Simulation summary

| Compound | Symmetry | Functional | Remark | Energy of mixing from Be and Cd in the P63/mmc structure [meV/atom] |
|---|---|---|---|---|
| BeCd5 | R32 | DFT-PBEsol | doubtful: the cell and its end members may not have kept one structure | 225.9 |